* zinc-blende AlAs [F-43m], interstitial H, charge +1: PBEsol distance between H and its nearest As neighbour 1.56 Å, distance between H and its nearest Al neighbour 1.84 Å, 2nd shortest H-Al interatomic distance around H 3.12 Å, H–As distance (2nd to 3rd nearest As atoms) 3.20 Å, d(H–Al) for the 3rd–4th nearest Al atoms 3.20 Å